First-principles data

SCAN run on In4ISe2S [Cm], at 4 GPa finished: N(E) within ~0.2 eV of EF = 0.372 states/eV per atom
GW (G₀W₀@LDA) run on GaAs, -2% uniaxial strain parallel to [001] (remark: doubtful: a single step from semilocal orbitals may not be sound here) finished: calculated electronic band gap = 0.41 eV; vs experimental value: unstrained GaAs (F-43m): band gap 1.42 eV (300 K, bulk)
DFT (r2SCAN) run on NbSiC2 [P3m1] finished: N(E) within ~0.2 eV of EF = 0.572 states/eV per atom, Fermi velocity averaged over the Fermi surface = 3.032 10⁵ m/s
DFT (r2SCAN) run on GeSiO4 [Cmmm], biaxial ε∥ = +3%, (001) plane (remark: without LO-TO splitting) finished: highest-frequency Γ mode without LO–TO splitting = 853 cm-1